Calculations on an F atom (in C5H2F5O2; bonded to C; one of 4 alike) of reacted hexafluoroacetylacetone (enol) (split into C5H2F5O2 (on Ti) and F (on Ti)) on TiN(100) (clean surface) (coverage 0.86 × 10¹⁴ cm⁻²) with RPBE ΔSCF on r2SCAN+rVV10 geometries (remark: not checked against measurements; other products may be lower) yield a core-level F 1s binding-energy shift (relative to F bonded to C in gaseous Hhfac, a mean over 6 such atoms, after adding the adsorbate-free surface's work function) of -2.83 eV.

With collision-limit rate theory on CCSD(T)//ωB97X-D3(BJ), we obtain for the exchange reaction TiH3Cl(g) + BH3(g) → TiH4(g) + BH2Cl(g) (remark: not checked against measurements; no saddle was found, and the real rate may be far lower; the pair may be trapped as a complex) a base-10 logarithm of an upper limit to the limiting high-pressure rate constant k_∞ in cm³ molecule⁻¹ s⁻¹ at 100 °C of -26.9, a base-10 logarithm of an upper limit to the limiting high-pressure rate constant k_∞ in cm³ molecule⁻¹ s⁻¹ at 200 °C of -23.2, a base-10 logarithm of an upper limit to the limiting high-pressure rate constant k_∞ in cm³ molecule⁻¹ s⁻¹ at 300 °C of -20.7 and a base-10 logarithm of an upper limit to the limiting high-pressure rate constant k_∞ in cm³ molecule⁻¹ s⁻¹ at 400 °C of -19.0.

With r2SCAN meta-GGA, we obtain for an isolated [2-1-10] nanowire with a diameter of 0.83 nm, made of TaSi2 (tantalum disilicide) (No. 180) (18 atoms/cell, cell formula Ta6Si12) (remark: partly reconstructed from the ideal cut) a DOS at E_F of 0.307 states/(eV atom).

Calculations on the protonolysis reaction Hf(OH)3F(g) + H2O(g) → Hf(OH)4(g) + HF(g) with ωB97X-D3(BJ) yield a length of the reacting Hf–F bond in the first reactant of 1.93 Å, a Hf–F Mayer bond order in the first reactant (reacting bond) of 0.93, a Hirshfeld charge of Hf in the first reactant of 0.92 e, a separation between the H and O atoms of the second reactant's reacting bond of 0.96 Å and a H-O Mayer BO (reacting bond, reactant 2) of 1.00.

Calculations on an Al dangling bond backed by three N, with the Al replaced by Ge, near the Si3N4/polar Al0.25Ga0.75N interfaces (0.7 Å deep in Al0.25Ga0.75N, measured from interface 1, its cation face (0001) adjoining Si3N4) with HSE06 hybrid DFT (remark: one site in one model; the defect moves or rebonds away from this site) yield a total spin magnetic moment (q = +2) of 0.00 μB, a d_min of the Ge atom (bond to N, q = +2) of 1.854 Å and an atomic charge of Ge in the intrinsic atomic orbital basis, charge state +2 of 1.29 e.

With DFT-LDA, we obtain for the AcBbA BcCaB → AcBbA CaAbC slide of an α-In2Se3-type In2S3 bilayer, upper layer fourfold side down, lower fourfold side up (under a normal load of 1 GPa, stacking sequence read from the bottom, uppercase = anion) (remark: not checked against measurements) a 2D elastic coefficient C11 for an individual layer of 82.9 N/m and a 2D elastic coefficient C12 for an individual layer of 33.3 N/m.

With HSE06 at r2SCAN's lattice, we obtain for Al on Zn's site next to a vacancy of Zn in ZnTe (F-43m) (charge -1, Cs symmetry, local vibrational mode: the highest of 3, mainly a stretch of Te-Al) a vibrational wavenumber in the harmonic approximation using a cell with 64 sites and a single k point of 334 1/cm.

Calculations on an In atom (bonded to 5 O; 3.68 Å from the defect) at an O vacancy (charge +2; the missing O was bonded to 2 In, 1 Ga and 1 Zn; nearest metals In at 2.0 Å, Ga at 2.1 Å, In at 2.6 Å, Zn at 2.8 Å and Zn at 3.2 Å) in amorphous multicomponent oxide with In, Ga and Zn cations in a mole ratio of 3:1:2 with LAK on r2SCAN geometries (remark: such values missed their lab check, which had only other elements; a learned potential made the glass; includes a lasting rearrangement of the glass) yield a quadrupole coupling constant C_Q of ¹¹⁵In of 193 MHz.

With HSE06 on r2SCAN+rVV10 geometries, we obtain for wurtzite GaN with Ca on 8.33% of the cation sites and Hf on 8.33% of the cation sites ((0001) film at 0% biaxial strain, one quasi-random Ga40Ca4Hf4N48 cell, uniform polarization reversal through the layered hexagonal structure) a calculated band-gap energy (at the transition state) of 2.7 eV.

Calculations on the reaction Ta(NH)I4* → Ta(HI)NI3* on N-terminated ε-TaN(10-11) with rev-vdW-DF2 (remark: this method puts whole depositions too far uphill) yield a reaction energy E_rxn, non-interacting separate adsorbates of 1.29 eV.

Calculations on the reaction CCHCHCCCHCHC* → CHCHCCCHCHC* + C* on Ir(100) with harmonic transition-state theory on r2SCAN+rVV10//rev-vdW-DF2 (remark: the same calculation in rev-vdW-DF2 missed its lab check on barriers) yield a log₁₀ of the forward rate constant k_f (s⁻¹) at 200 °C of -2.7, a log₁₀ of the forward rate constant k_f (s⁻¹) at 300 °C of 0.2, a log₁₀ of the forward rate constant k_f (s⁻¹) at 400 °C of 2.2 and a log₁₀(k_−1/s⁻¹), reverse step, per site with θ = 1 for each reacting adsorbate, T = 300 °C of -5.2.

Calculations on the removal of one surface atom as Ru(g) on initially bare Ru(10-10), after adsorbing 13.1 N per nm² (0.92 nm² cell) with r2SCAN+rVV10 (remark: not checked against measurements; a rebuilt layer, which a real surface needn't reach; an upper bound; r2SCAN+rVV10's magnetism here may be an artefact) yield a lowest-energy removal cost among the sites examined, any ligands taken off the surface of 7.06 eV.